compound & symmetry & system & method & remark & result \\
\hline
cubic ScAl & Pm3̄m, cubic & lanthanum diffusion by exchange with a vacancy, occupying the Sc lattice site, associated with a missing Sc atom & PBEsol on r²SCAN geometries & the same calculation in r2SCAN missed its lab check; the whole cell distorts, so it may depend on the cell's size; may not be converged with the cell's size; an upper bound & activation energy for diffusion with a frozen-in vacancy concentration 1.63 eV \\
Be-doped antipolar orthorhombic Pbca ZrO₂ with 3.12% Be on the cation sites and 1.56% charge-compensating O vacancies on the O sites & - & coherent with the (001) plane of the polar phase at -2% biaxial strain, in its own most stable orientation, one SQS supercell (Zr₃₁BeO₆₃) & r2SCAN & not checked against measurements & smallest of the three pseudocubic lattice parameters 4.987 Å; intermediate-length cell edge in the pseudocubic setting 5.180 Å; longest cell edge in the pseudocubic setting 5.274 Å \\
m-Hf₀.₅Zr₀.₅O₂ (001) slab in vacuum (P21/c, 6 cation layers) & - & alternate Hf and Zr planes, 2×1 cell, no passivation, 1 Zn for Hf and 1 V_O per 53 Å² of cell area, dopants in the innermost layers & LDA on r²SCAN+rVV10 geometries & not checked against measurements; its sign can depend on which middle layer the dopants took & vacuum-level offset relative to its undoped value (high-E_vac face minus low-E_vac face, labelled prior to doping) 0.23 eV \\
Si(111) slab with Br surface coverage of 10.4 atoms per square nanometre, built from the bare (2×2) surface with adatoms and rest atoms & - & removal of one surface atom as SiBr2(g), 1.53 nm² supercell & r²SCAN+rVV10 & not checked against measurements; a rebuilt layer, which a real surface needn't reach; an upper bound & removal energy of the most easily removed site found, with surface species providing any ligands 1.86 eV \\
decomposition step of surface-bound cyclic CH₂CH₂CH₂CHCH to cyclic CH₂CH₂CHCHCH plus adsorbed H on Rh(100) & - & - & rev-vdW-DF2 & this method missed its lab check & activation energy (Ea) relative to the adsorbed reactant state 0.27 eV; transition-state energy relative to the gas-phase reactant -1.32 eV \\
hydrogenated amorphous silicon carbide (a-SiC:H, 42 at.% H, Si₄₀C₄₄H₆₀ cell) & - & reaction Si-C + HCl → Si-Cl + H-C of one molecule with one Si-C bond, average of 3 typical bonds & PBE0-D3(BJ) on r²SCAN+rVV10 geometries & barely checked against measurements; the glass is a bond-switching model; probably about 0.2 eV too low, to judge by coupled cluster on molecules; many such bonds gave no path; at some sites a higher saddle may lie on the way & energy of the transition state with respect to the separated reactants (free molecule and glass) 2.50 eV; activation energy Ea from the lowest-energy pre-reaction state at the bond 1.70 eV \\
zinc-blende GaAs & F-43m & Ga on As's site next to a vacancy of As, net spin 1 μB at charge -2 and 0 μB at charge -3, in a metastable form at charge -2 & HISS & one charge is never the lowest (negative U); the same atoms are lower as another defect; this method missed its lab check & (-2/-3) CTL above the VBM 1.11 eV; (-2/-3) CTL below the CBM 0.61 eV \\
thermal ALD of Ru on Ru(0001) from Ru(hfac)2(CO)2, then Al(CH3)3 & - & doses: 10 Pa for 2 s then 100 Pa for 10 s, with 5 s purges, hfac: hexafluoroacetylacetonate & a mean-field microkinetic model on optB88-vdW//rev-vdW-DF2 (worse than guessing on published processes) & this model missed its lab check; the model has no sink for the precursor's carbon, so any that stays limits growth; the cycles deposit an excess of the co-reactant's metal, with solid C favoured; the co-reactant alone keeps depositing its own metal & net number of Ru atoms deposited per unit area per cycle at 400 °C 0.00 atoms/nm² \\